Calculated properties

With PBEsol, we obtain for intermetallic ScTiFe4 (space group F-43m, #216) (remark: doubtful) a ΔE_f of -0.31 eV/atom.
Calculations on O1 S1 Sb2 Se1 (space group C2/m, #12) with PBEsol (remark: doubtful: it includes the strain energy of another functional's geometry) yield a ΔE_f of -0.57 eV/atom.